Mn2Hf2CSi2 [I4/mmm]
functional: PBEsol+SOC
magnetic moment per atom: 0.24 μ_B/atom

monoclinic TiCr2S6 (titanium chromium sulfide) [C2/m], +1.5% [010] uniaxial strain, lateral dimensions fixed
functional: r2SCAN+rVV10
magnetic moment per atom: 0.50 μ_B/atom

AlB2-type CrB2, (0001)-plane biaxial strain: +1%
functional: HSEsol
magnetic moment per atom: 0.75 μ_B/atom

paramontroseite VO2, +2% [001] uniaxial strain, lateral dimensions fixed
functional: BEEF-vdW
magnetic moment per atom: 0.33 μ_B/atom

LaCrSe3 [R-3]
functional: DFT (PBEsol)
magnetic moment per atom: 0.00 μ_B/atom

monoclinic BaFeSeO6 [C2], parallel magnetic moments
functional: hybrid DFT (HSE06)
magnetic moment per atom: 0.22 μ_B/atom

monoclinic Ce2Ru2Al2C (cerium ruthenium aluminum carbide) [C2/m], -1.5% [100] uniaxial strain
functional: DFT (PBEsol)
magnetic moment per atom: 0.12 μ_B/atom

tetragonal CrNi6Sn intermetallic [P4/mmm], +2% [001] uniaxial strain, lateral dimensions fixed
functional: DFT-LDA
magnetic moment per atom: 0.22 μ_B/atom

monoclinic Mg2MnIBr5 [Cm], FM state
functional: hybrid DFT (HSE06)
magnetic moment per atom: 0.56 μ_B/atom

tetragonal La2FeGaC (lanthanum iron gallium carbide) [P4/mmm]
functional: hybrid DFT (HSE06)
magnetic moment per atom: 0.49 μ_B/atom

rhombohedral Ti3GaVSe8 (titanium gallium vanadium selenide) [R3m]
functional: DFT (r2SCAN)
magnetic moment per atom: 0.15 μ_B/atom

monoclinic MnV2S6 (manganese vanadium sulfide) [C2/m]
functional: rev-vdW-DF2
magnetic moment per atom: 0.09 μ_B/atom

tetragonal LaCoNb2O7Br [P4/mmm], (001)-plane biaxial strain: +0.75%
functional: DFT (r2SCAN)
magnetic moment per atom: 0.25 μ_B/atom

tetragonal SrNiMnGe2 (strontium nickel manganese germanide) [I-4m2], (110)-plane biaxial strain: -0.5%
functional: GAM
magnetic moment per atom: 0.71 μ_B/atom

monoclinic K2Li2MoO4 (potassium lithium molybdenum oxide) [C2/m]
functional: N12
magnetic moment per atom: 0.22 μ_B/atom

orthorhombic Fe4CoNi3B4 (iron cobalt nickel boride) [Amm2]
functional: SOGGA
magnetic moment per atom: 0.77 μ_B/atom